Calculated properties

## diffusion of the pair of substitutional Mn and a vacancy on Ni sites along the Σ5 (310)[001] symmetric tilt grain boundary in CsCl-type NiAl
RPBE results
remark: not checked against measurements
segregation energy from the same defect in bulk NiAl (negative if bound): -0.76 eV